Computed values

SiTi [Pnma], W on the Si site by RPBE on r2SCAN geometries (remark: not checked against measurements) -> dissolution energy of W with elemental bulk W and Si as reference states 3.10 eV
C2SiTi3 [P63/mmc], Re on the Ti site, the lowest of the inequivalent sites by PBEsol on r2SCAN geometries (remark: not checked against measurements) -> dissolution energy of Re with elemental bulk Re and Ti as reference states 1.46 eV